DFT results

crystal; system; method; remark; relative weight of the specified vibration in the band [%]
aminated m-HfO₂(001) carrying 3.8 μ2-NH₂ and 3.8 μ2-OH per nm²; "band of the wag of NH2 bonded to two Hf (mixed with the twist of NH2 bonded to two Hf; one mode per cell) at the reacting site before the step N-H* + SiMe3(NMe2) → N-SiMe3* + HNMe2, computational cell 1.1 nm² in area"; r2SCAN+rVV10; -; 78
SiO₂(101) (α-cristobalite, 4.9 single silanols/nm²); "band of the rock of CH2 bonded to two C (the highest in wavenumber of 5 such; one mode per cell) at the reacting site after the step O-H* + Ir(EtCp)(cod) → O-Ir(cod)* + EtCpH (cod = 1,5-cyclooctadiene), computational cell 1.6 nm² in area"; r2SCAN+rVV10; the product may have lower forms; 35
Ge(100)-(2×1), with one H on each dimer atom; "band of the skeletal bend at N bonded to two C and Ge (mixed with the skeletal bend at Ge bonded to three Ge and N; the higher in wavenumber of 2 such; one mode per cell) at the reacting site after the step Ge-H* + Hf(NEtMe)4 → Ge-NEtMe* + HfH(NEtMe)3, 1.3 nm² cell"; r2SCAN+rVV10; the product may have lower forms; 51
bare W(110); "band of the bend of CH bonded to two C and W (mixed with the bend of CH bonded to two C and three W; C-C stretch of CH bonded to two C and W; the higher in wavenumber of 2 such; one mode per cell) at the reacting site after the step RuCp2 → Ru(C5H5)* + C5H5*, 1.1 nm² cell"; r2SCAN+rVV10; the product may have lower forms; 37